* Y-doped tetragonal (P42/nmc) HfO₂ with Y on 6.25% of cation sites and compensating vacancies on 1.56% of O sites, clamped to the polar phase's (111) plane at +2% biaxial strain, in its own lowest orientation, one quasi-random Hf30Y2O63 cell: r2SCAN (remark: the same calculation in r2SCAN+rVV10 missed its lab check; the tetragonal cell is distorted, and is tetragonal only on average) energy relative to the polar Pca21 film 13.2 meV per formula unit
* Ge(110) with a single hydrogen atom chemisorbed on each first-layer germanium atom, etch step (*Ge)(*GeH)2Ge• + SF4(g) → (*Ge)(*GeH)2GeF + SF3(g) (the dangling bond taking F from SF4), 1.36 nm² cell: transition-state theory on HSE06-D3(BJ)//r²SCAN+rVV10 (remark: this method missed its lab check on barriers; semilocal DFT tends to lower or remove radicals' barriers) log10 of the rate of crossing the barrier in s⁻¹ (from the gas at 1 Torr, per free site, 25 °C) -3.2, log10 of the rate of crossing the barrier in s⁻¹ (from the gas at 1 Torr, per free site, 250 °C) -1.1, log10 of the rate of crossing the barrier in s⁻¹ (from the gas at 1 Torr, per free site, 600 °C) 0.3, log10 of the rate constant of crossing the barrier in s⁻¹ (from the adsorbed state, 25 °C) 3.6, log10 of the rate constant of crossing the barrier in s⁻¹ (from the adsorbed state, 250 °C) 7.5, log10 of the rate constant of crossing the barrier in s⁻¹ (from the adsorbed state, 600 °C) 9.7